DFT results

crystal  space group  case  theory  remark  surface energy [J/m²]  expt.
orthorhombic Zn₂SnO₄ (1 1 0) surface  Cmmm  9.6 Å film  rigid-ion Morse (force field)  -  0.84  -
rhombohedral MgCd₂ZnS₄ (112̄0) surface  R3m  6.0 Å film  r2SCAN+SOC  doubtful: it includes the strain energy of another functional's geometry  0.53  -
Ta7Mo  I4/mmm  (100) surface, 9.2 Å film  PBEsol  -  2.65  -
LaNiGe3  I4mm  (100) surface, 4.4 Å film  PET-OMat-S (machine-learned potential)  -  0.80  -
tetragonal LaAg₂Al₂ (1 0 0) surface  P4/nmm  13.2 Å film  HSE06  doubtful: it includes the strain energy of another functional's geometry  1.16  -
tetragonal Cs₂HgSnTe₄ (1 0 0) surface  I4̄2m  13.5 Å film  SG4  doubtful: it includes the strain energy of another functional's geometry  0.14  -
Cu2PS4  I-42m  (101) surface, 13.8 Å film  r²SCAN  -  0.28  -
MoO2  Fm-3m  (111) surface, 8.5 Å film  MACE-MPA-0 (machine-learned potential)  -  0.65  -
Ti₂GaC MAX phase (112̄0) surface  P6₃/mmc  4.6 Å film  HSE06  doubtful: it includes the strain energy of another functional's geometry  2.61  -
rhombohedral SrNiH₆ (112̄0) surface  R3̄m  4.7 Å film  BEEF-vdW  doubtful: it includes the strain energy of another functional's geometry  0.54  -
bcc V (0 0 1) surface  -  7.4 Å film  PET-OMat-S (machine-learned potential)  -  2.39  V (bcc, Im-3m): mean surface energy 2.5 J/m²
tetragonal RhPd₃ (1 0 0) surface  I4/mmm  5.8 Å film  PBEsol  -  2.09  -